Calculated properties

A Zn atom (bonded to 5 O; to 4 O without the defect; 3.99 Å from the defect) at an O vacancy holding one H (charge +1; as H on metal; the missing O was bonded to 2 In and 2 Zn; nearest metals Zn at 2.0 Å, Zn at 2.1 Å, In at 2.1 Å, In at 2.4 Å and Zn at 3.4 Å) in amorphous indium zinc oxide with an atomic In:Zn ratio of 1:2 was studied in HSE06 on r2SCAN geometries (remark: such values missed their lab check; a learned potential made the glass), where its ⁶⁷Zn NQCC (C_Q) equals -15.8 MHz.
Within LAK on r2SCAN geometries, a Zn atom (bonded to 4 O; 3.87 Å from the defect) at interstitial H (charge -1; as H on metal; nearest metals Zn at 1.6 Å, Zn at 1.7 Å, Zn at 2.4 Å, Zn at 2.6 Å and Zn at 3.1 Å) in amorphous In-Zn oxide (In:Zn = 1:5) (remark: such values missed their lab check; a learned potential made the glass; usually not the lowest form at this charge) is found to have a ⁶⁷Zn NQCC (C_Q) of 12.4 MHz.
Within r2SCAN meta-GGA, a Zn atom (bonded to 5 O; to 4 O without the defect; 3.82 Å from the defect) at interstitial H (charge -1; as H on metal; nearest metals Zn at 1.8 Å, In at 1.8 Å, In at 2.6 Å, In at 3.2 Å and Ga at 3.3 Å) in amorphous InGaZnO4 (a-InGaZnO4) (remark: such values missed their lab check; a learned potential made the glass; usually not the lowest form at this charge; includes a lasting rearrangement of the glass) is found to have a ⁶⁷Zn NQCC (C_Q) of -22.8 MHz and an EFG tensor asymmetry of 0.53.
Within r2SCAN meta-GGA, a Zn atom (bonded to 5 O; 3.14 Å from the defect) at an O vacancy holding one H (charge +1; as H on metal; the missing O was bonded to 3 Ga; nearest metals Ga at 1.8 Å, Ga at 2.0 Å, Ga at 2.2 Å, Ga at 3.1 Å and Zn at 3.1 Å) in amorphous In-Ga-Zn oxide (In:Ga:Zn = 1:4:1) (remark: such values missed their lab check; a learned potential made the glass; the sign means little, as η is near 1) is found to have a ⁶⁷Zn NQCC (C_Q) of -15.8 MHz and an EFG tensor asymmetry of 0.94.
A Zn atom (bonded to 4 O; 3.11 Å from the defect) at interstitial H (charge -1; as H on metal; nearest metals Zn at 1.7 Å, In at 2.0 Å, In at 3.0 Å, Zn at 3.1 Å and In at 3.5 Å) in amorphous In-Ga-Zn oxide (In:Ga:Zn = 5:1:3) was studied in LAK on r2SCAN geometries (remark: such values missed their lab check; a learned potential made the glass; usually not the lowest form at this charge; the sign means little, as η is near 1), where its ⁶⁷Zn NQCC (C_Q) equals -17.2 MHz.
A Zn atom (bonded to 4 O; 3.19 Å from the defect) at interstitial H (charge -1; as a hydroxyl; nearest metals Ga at 2.4 Å, Zn at 2.5 Å, Zn at 2.6 Å, Ga at 2.8 Å and Ga at 3.0 Å) in amorphous In-Ga-Zn-O (In:Ga:Zn = 1:1:4) was studied in LAK on r2SCAN geometries (remark: such values missed their lab check; a learned potential made the glass; it may ionize in a larger cell; metals trap two of the electrons, and in HSE06 such forms are almost never as stable as charge +1), where its ⁶⁷Zn NQCC (C_Q) equals -17.2 MHz.
Within r2SCAN meta-GGA, a Zn atom (bonded to 4 O; 3.69 Å from the defect) at an O vacancy holding two H (charge +2; as one H on metal and a hydroxyl; the missing O was bonded to 2 Ga and 1 Zn; nearest metals Ga at 1.8 Å, Ga at 1.9 Å, Zn at 2.3 Å, Zn at 2.7 Å and Zn at 3.6 Å) in amorphous gallium zinc oxide with an atomic Ga:Zn ratio of 1:2 (remark: such values missed their lab check; a learned potential made the glass) is found to have a ⁶⁷Zn NQCC (C_Q) of 10.3 MHz and an EFG tensor asymmetry of 0.47.
Within HSE06 on r2SCAN geometries, a Zn atom (bonded to 4 O; 3.80 Å from the defect) at an O vacancy (charge 0; the missing O was bonded to 1 Ga and 2 Zn; nearest metals Zn at 1.3 Å, Ga at 1.8 Å, Zn at 2.8 Å, Ga at 3.0 Å and Zn at 3.1 Å) in amorphous gallium zinc oxide with an atomic Ga:Zn ratio of 2:1 (remark: such values missed their lab check; a learned potential made the glass; includes a lasting rearrangement of the glass) is found to have a ⁶⁷Zn NQCC (C_Q) of 17.1 MHz.
A Zn atom (bonded to 4 O; 3.53 Å from the defect) at an O vacancy holding two H (charge 0; as two H on metals; the missing O was bonded to 2 Ga and 1 Zn; nearest metals Ga at 1.7 Å, Zn at 1.9 Å, Ga at 2.9 Å, Zn at 3.4 Å and Zn at 3.6 Å) in amorphous gallium zinc oxide with an atomic Ga:Zn ratio of 1:5 was studied in LAK on r2SCAN geometries (remark: such values missed their lab check; a learned potential made the glass; includes a lasting rearrangement of the glass), where its ⁶⁷Zn NQCC (C_Q) equals -29.4 MHz.
Within LAK on r2SCAN geometries, a Zn atom (bonded to 4 O at 1.91 to 2.08 Å) in amorphous In-Ga-Zn-O (In:Ga:Zn = 3:1:2) (defect-free, quenched sample 6) (remark: such values missed their lab check; a learned potential made the glass) is found to have a ⁶⁷Zn NQCC (C_Q) of -21.1 MHz.
A Zn atom (neighbours O at 1.89, 1.90, 2.02 and 2.02 Å; nearest metal Ga at 2.88 Å; 2.48 Å from the defect) at interstitial H (charge +1; as a hydroxyl; nearest metals Zn at 2.5 Å, Zn at 2.5 Å, In at 2.7 Å, Zn at 2.7 Å and In at 3.0 Å) in amorphous In-Ga-Zn oxide (In:Ga:Zn = 2:1:3) was studied in HSE06 on r2SCAN geometries (remark: such values missed their lab check; a learned potential made the glass), where its ⁶⁷Zn NQCC (C_Q) equals -24.8 MHz and its EFG tensor asymmetry equals 0.27.
Within r2SCAN meta-GGA, a Zn atom (neighbours O at 1.90, 1.97, 1.99 and 2.20 Å; nearest metal Zn at 2.91 Å; 2.77 Å from the defect) at an O vacancy (charge +2; the missing O was bonded to 2 In and 1 Zn; nearest metals In at 2.0 Å, In at 2.1 Å, Zn at 2.8 Å, Zn at 3.3 Å and Zn at 3.5 Å) in amorphous indium zinc oxide with an atomic In:Zn ratio of 1:1 (remark: such values missed their lab check; a learned potential made the glass) is found to have a ⁶⁷Zn NQCC (C_Q) of 19.4 MHz and an EFG tensor asymmetry of 0.54.
Within r2SCAN meta-GGA, a Zn atom (bonded to 4 O; 2.59 Å from the defect) at interstitial H (charge -1; as a hydroxyl; nearest metals Ga at 2.4 Å, Zn at 2.5 Å, Zn at 2.6 Å, Zn at 2.7 Å and Ga at 2.9 Å) in amorphous In-Ga-Zn-O (In:Ga:Zn = 1:3:6) (remark: such values missed their lab check; a learned potential made the glass; metals trap two of the electrons, and in HSE06 such forms are almost never as stable as charge +1; includes a lasting rearrangement of the glass) is found to have a ⁶⁷Zn NQCC (C_Q) of 17.5 MHz and an EFG tensor asymmetry of 0.76.
Within r2SCAN meta-GGA, a Zn atom (bonded to 4 O; 2.47 Å from the defect) at interstitial H (charge -1; as H on metal; nearest metals Zn at 1.6 Å, In at 2.1 Å, Zn at 2.5 Å, Ga at 2.5 Å and Zn at 3.2 Å) in amorphous In-Ga-Zn-O (In:Ga:Zn = 2:1:2) (remark: such values missed their lab check; a learned potential made the glass; usually not the lowest form at this charge; includes a lasting rearrangement of the glass) is found to have a ⁶⁷Zn NQCC (C_Q) of -13.4 MHz and an EFG tensor asymmetry of 0.37.
Within r2SCAN meta-GGA, a Zn atom (bonded to 4 O; 3.26 Å from the defect) at interstitial H (charge -1; as a hydroxyl; nearest metals Zn at 2.4 Å, Zn at 2.5 Å, In at 2.7 Å, Zn at 2.9 Å and Zn at 3.3 Å) in amorphous In-Ga-Zn oxide (In:Ga:Zn = 5:1:6) (remark: such values missed their lab check; a learned potential made the glass; it may ionize in a larger cell; metals trap two of the electrons, and in HSE06 such forms are almost never as stable as charge +1) is found to have a ⁶⁷Zn NQCC (C_Q) of -23.0 MHz and an EFG tensor asymmetry of 0.30.
A Zn atom (bonded to 5 O; 3.33 Å from the defect) at interstitial H (charge +1; as a hydroxyl; nearest metals Zn at 2.5 Å, Zn at 2.7 Å, Ga at 2.8 Å, In at 2.8 Å and In at 2.9 Å) in amorphous In-Ga-Zn-O (In:Ga:Zn = 2:2:1) was studied in HSE06 on r2SCAN geometries (remark: such values missed their lab check; a learned potential made the glass), where its ⁶⁷Zn NQCC (C_Q) equals -20.1 MHz.
A Zn atom (bonded to 4 O at 1.97 to 2.08 Å) in amorphous In-Zn oxide (In:Zn = 1:3) (defect-free, quenched sample 2) was studied in LAK on r2SCAN geometries (remark: such values missed their lab check; a learned potential made the glass), where its ⁶⁷Zn NQCC (C_Q) equals 14.0 MHz.
Within r2SCAN meta-GGA, a Zn atom (neighbours O at 1.93, 1.94, 1.97 and 2.07 Å; nearest metal Zn at 2.87 Å; 2.25 Å from the defect) at interstitial H (charge +1; as a hydroxyl; nearest metals Zn at 2.2 Å, Zn at 2.5 Å, Zn at 2.5 Å, In at 2.7 Å and Zn at 3.1 Å) in amorphous In-Ga-Zn-O (In:Ga:Zn = 1:1:2) (remark: such values missed their lab check; a learned potential made the glass) is found to have a ⁶⁷Zn NQCC (C_Q) of 14.7 MHz and an EFG tensor asymmetry of 0.64.
Within r2SCAN with semicore states, a Zn atom (bonded to 5 O at 1.94 to 2.33 Å) in amorphous gallium zinc oxide with an atomic Ga:Zn ratio of 1:1 (defect-free, quenched sample 2) (remark: such values missed their lab check; a learned potential made the glass) is found to have a ⁶⁷Zn NQCC (C_Q) of 36.2 MHz.
Within r2SCAN meta-GGA, a Zn atom (bonded to 4 O; 3.54 Å from the defect) at interstitial H (charge -1; as a hydroxyl; nearest metals Ga at 2.3 Å, Zn at 2.5 Å, In at 2.7 Å, In at 2.8 Å and Zn at 2.8 Å) in amorphous In-Ga-Zn oxide (In:Ga:Zn = 2:1:1) (remark: such values missed their lab check; a learned potential made the glass; it may ionize in a larger cell; metals trap two of the electrons, and in HSE06 such forms are almost never as stable as charge +1; includes a lasting rearrangement of the glass; the sign means little, as η is near 1) is found to have a ⁶⁷Zn NQCC (C_Q) of 16.1 MHz and an EFG tensor asymmetry of 0.97.
A Zn atom (bonded to 4 O; 3.99 Å from the defect) at an O vacancy holding two H (charge +2; as one H on metal and a hydroxyl; the missing O was bonded to 2 In and 1 Zn; nearest metals In at 1.9 Å, Zn at 2.3 Å, In at 2.6 Å, Ga at 2.9 Å and Ga at 3.3 Å) in amorphous In-Ga-Zn-O (In:Ga:Zn = 3:2:1) was studied in HSE06 on r2SCAN geometries (remark: such values missed their lab check; a learned potential made the glass), where its ⁶⁷Zn NQCC (C_Q) equals 26.5 MHz.